DFT results

CuZn2AlSe4 [I-42m]; HISS; computed HISS band gap: 2.75 eV; computed difference between the lowest direct and fundamental band gaps (E$_{dir}$ − E$_g$) in HISS: 0.00 eV
PbSn$_7$O$_{16}$ [#3]; a photodiode's simulation (drift-diffusion, with HSE06's gap and AMSET on r2SCAN's bands); photodiode 3 dB bandwidth: 10.36 GHz; η × f$_{3dB}$: 10.36 GHz; saturation photocurrent per unit area: 572.8 A/cm²; QE at 355 nm: 100 %
Pt$_3$Se$_4$ [#166]; DFT-r2SCAN; root-mean-square band velocity at E$_F$: 6.21 10⁵ m/s; plasma frequency for light polarized along a: 4.51 eV; intraband plasma frequency for b-axis polarisation: 4.51 eV; c-axis plasma frequency: 2.72 eV
Cs4Fe3AuAl3H18 [P2/m]; DFT-HSE06; computed VBM–CBM gap: 2.74 eV